Simulation summary

Within r²SCAN, an In atom (bonded to 6 O at 2.11 to 2.41 Å) in a-InZnO (In:Zn = 1:2) (defect-free, melt-quenched sample 4) (remark: such values missed their lab check, which had only other elements; a learned potential made the glass; the sign means little, as η is near 1) is found to have a quadrupole coupling C_Q of ¹¹⁵In of 186 MHz and a field-gradient asymmetry η of 0.92.
Within HSE06 on r2SCAN geometries, an In atom (bonded to 5 O at 2.06 to 2.31 Å) in In-Ga-Zn oxide (amorphous, 10:1:1 metal atomic ratio) (defect-free, melt-quenched sample 7) (remark: such values missed their lab check, which had only other elements; a learned potential made the glass; the sign means little, as η is near 1) is found to have a quadrupole coupling C_Q of ¹¹⁵In of 140 MHz.
An In atom (bonded to 6 O at 2.13 to 2.32 Å) in amorphous In-Zn oxide (In:Zn = 1:1) (defect-free, quenched sample 7) was studied in r²SCAN (remark: such values missed their lab check, which had only other elements; a learned potential made the glass), where its quadrupole coupling C_Q of ¹¹⁵In equals -151 MHz and its field-gradient asymmetry η equals 0.78.
An In atom (bonded to 5 O; 3.26 Å from the defect) at interstitial H (charge +1; as a hydroxyl; nearest metals Zn at 2.3 Å, Zn at 2.4 Å, Zn at 2.6 Å, In at 2.8 Å and Zn at 3.0 Å) in In-Ga-Zn oxide (amorphous, 5:1:3 metal atomic ratio) was studied in LAK on r2SCAN geometries (remark: such values missed their lab check, which had only other elements; a learned potential made the glass), where its quadrupole coupling C_Q of ¹¹⁵In equals -217 MHz.
An In atom (bonded to 6 O at 2.06 to 2.44 Å) (the lower in coupling of 2 such) in am-In$_2$O$_3$ (defect-free, melt-quenched sample 6) was studied in r²SCAN (remark: such values missed their lab check, which had only other elements; a learned potential made the glass), where its quadrupole coupling C_Q of ¹¹⁵In equals -217 MHz and its field-gradient asymmetry η equals 0.56.
Within r²SCAN, an In atom (with a share of the trapped electrons; neighbours O at 2.14, 2.20 and 2.38 Å; nearest metal In at 3.33 Å; 2.53 Å from the defect) at interstitial H (charge -1; as a hydroxyl; nearest metals Ga at 2.4 Å, In at 2.5 Å, In at 2.7 Å, In at 2.9 Å and In at 3.0 Å) in a-InGaO (In:Ga = 2:1) (remark: such values missed their lab check, which had only other elements; a learned potential made the glass; the structure isn't a minimum in HSE06; it may ionize in a larger cell; metals trap two of the electrons, and in HSE06 such forms are almost never as stable as charge +1; the sign means little, as η is near 1) is found to have a quadrupole coupling C_Q of ¹¹⁵In of -257 MHz and a field-gradient asymmetry η of 0.92.
An In atom (neighbours O at 2.03, 2.14, 2.16, 2.23 and 2.24 Å; nearest metal Ga at 2.95 Å; 2.18 Å from the defect) at an O vacancy (charge +2; the missing O was bonded to 2 In and 1 Ga; nearest metals In at 2.2 Å, Ga at 2.8 Å, In at 3.0 Å, Zn at 3.2 Å and Ga at 3.3 Å) in In-Ga-Zn oxide (amorphous, 1:3:2 metal atomic ratio) was studied in LAK on r2SCAN geometries (remark: such values missed their lab check, which had only other elements; a learned potential made the glass), where its quadrupole coupling C_Q of ¹¹⁵In equals 371 MHz and its field-gradient asymmetry η equals 0.72.
An In atom (bonded to 6 O at 2.09 to 2.30 Å) in In-Ga-Zn oxide (amorphous, 4:1:1 metal atomic ratio) (defect-free, melt-quenched sample 5) was studied in r²SCAN (remark: such values missed their lab check, which had only other elements; a learned potential made the glass; the sign means little, as η is near 1), where its quadrupole coupling C_Q of ¹¹⁵In equals 163 MHz and its field-gradient asymmetry η equals 0.96.
An In atom (bonded to 6 O; 3.71 Å from the defect) at interstitial H (charge +1; as a hydroxyl; nearest metals Ga at 2.3 Å, In at 2.4 Å, In at 2.6 Å, Ga at 2.7 Å and In at 2.9 Å) in a-InGaO (In:Ga = 1:2) was studied in HSE06 on r2SCAN geometries (remark: such values missed their lab check, which had only other elements; a learned potential made the glass), where its quadrupole coupling C_Q of ¹¹⁵In equals 200 MHz.
An In atom (bonded to 4 O; 3.60 Å from the defect) at an O vacancy holding two H (charge +2; as one H on metal and a hydroxyl; the missing O was bonded to 3 In; nearest metals In at 2.0 Å, In at 2.1 Å, In at 2.3 Å, Zn at 3.4 Å and In at 3.6 Å) in a-InZnO (In:Zn = 5:1) was studied in HSE06 on r2SCAN geometries (remark: such values missed their lab check, which had only other elements; a learned potential made the glass), where its quadrupole coupling C_Q of ¹¹⁵In equals 263 MHz.
An In atom (bonded to 6 O; 2.50 Å from the defect) at interstitial H (charge -1; as a hydroxyl; nearest metals Zn at 2.3 Å, In at 2.5 Å, Zn at 2.6 Å, In at 2.8 Å and In at 2.8 Å) in In-Ga-Zn oxide (amorphous, 2:1:3 metal atomic ratio) was studied in LAK on r2SCAN geometries (remark: such values missed their lab check, which had only other elements; a learned potential made the glass; it may ionize in a larger cell; metals trap two of the electrons, and in HSE06 such forms are almost never as stable as charge +1; the sign means little, as η is near 1), where its quadrupole coupling C_Q of ¹¹⁵In equals 68 MHz.
Within LAK on r2SCAN geometries, an In atom (bonded to 5 O; 3.23 Å from the defect) at an O vacancy (charge 0; the missing O was bonded to 3 In and 1 Ga; nearest metals Ga at 1.6 Å, In at 2.1 Å, In at 2.3 Å, In at 2.6 Å and In at 3.2 Å) in a-InGaO (In:Ga = 1:1) (remark: such values missed their lab check, which had only other elements; a learned potential made the glass) is found to have a quadrupole coupling C_Q of ¹¹⁵In of 190 MHz.
Within r²SCAN, an In atom (bonded to 5 O at 2.07 to 2.33 Å) in In-Ga-Zn oxide (amorphous, 2:3:1 metal atomic ratio) (defect-free, melt-quenched sample 4) (remark: such values missed their lab check, which had only other elements; a learned potential made the glass) is found to have a quadrupole coupling C_Q of ¹¹⁵In of 211 MHz and a field-gradient asymmetry η of 0.25.
An In atom (with a share of the trapped electrons; neighbours O at 2.20, 2.28, 2.29, 2.30 and 2.47 Å; nearest metal Zn at 2.68 Å; 2.16 Å from the defect) at an O vacancy holding one H (charge -1; as H on metal; the missing O was bonded to 1 In and 3 Zn; nearest metals Zn at 1.9 Å, Zn at 2.0 Å, Zn at 2.1 Å, In at 2.2 Å and Zn at 3.1 Å) in a-InZnO (In:Zn = 1:3) was studied in LAK on r2SCAN geometries (remark: such values missed their lab check, which had only other elements; a learned potential made the glass; it may ionize in a larger cell; metals trap two of the electrons, and in HSE06 such forms are almost never as stable as charge +1), where its quadrupole coupling C_Q of ¹¹⁵In equals -259 MHz and its field-gradient asymmetry η equals 0.51.
Within r²SCAN, an In atom (bonded to 6 O; to 5 O without the defect; 2.72 Å from the defect) at interstitial H (charge -1; as a hydroxyl; nearest metals Zn at 2.5 Å, In at 2.6 Å, In at 2.7 Å, In at 2.7 Å and In at 2.7 Å) in amorphous InGaZnO$_4$ cooled from the melt at 3 K/ps (remark: such values missed their lab check, which had only other elements; a learned potential made the glass; metals trap two of the electrons, and in HSE06 such forms are almost never as stable as charge +1; includes a lasting rearrangement of the glass) is found to have a quadrupole coupling C_Q of ¹¹⁵In of 181 MHz and a field-gradient asymmetry η of 0.82.
Within HSE06 on r2SCAN geometries, an In atom (bonded to 6 O at 2.07 to 2.35 Å) (the lower in coupling of 2 such) in In-Ga-Zn oxide (amorphous, 3:1:1 metal atomic ratio) (defect-free, melt-quenched sample 7) (remark: such values missed their lab check, which had only other elements; a learned potential made the glass) is found to have a quadrupole coupling C_Q of ¹¹⁵In of -159 MHz.